Q: What does DFT-PBE give for H3B7O9 [R3] (no spin)?
A: The average volume per atom is 27.0 Å3/atom.

Task: estimate the DFT-r2SCAN result for LiMnO2 [Cm].
Answer: density 4.19 g cm⁻³, decomposition energy (negative if stable) 20 meV per atom and cohesion energy 4.80 eV/atom
In experiments on LiMnO2 (orthorhombic, Pmmn), the density is 4.2 g/cm³.

Q: What does r²SCAN+rVV10 give for Pb2MnI6 [R-3m]?
A: The maximum local magnetic moment is 4.62 Bohr magnetons, the magnetic polarization J is 0.17 T and the energy change from FM to the most stable non-FM ordering is 0.0 meV per magnetic atom.

Task: estimate the DFT-PBE result for Cs2MnCrO4 [C2221].
Answer: maximum local magnetic moment 3.60 Bohr magnetons, magnetic polarization J 0.23 T and energy change from FM to the most stable non-FM ordering 40 meV per magnetic atom